First-principles data

Task: estimate the DFT-r2SCAN result for PuCoBC (P4/nmm).
Answer: total magnetic moment per atom 1.03 μ_B/atom

Task: estimate the r²SCAN+rVV10 result for orthorhombic KCe₂Se₄ (Imma).
Answer: total magnetic moment per atom 0.14 μ_B/atom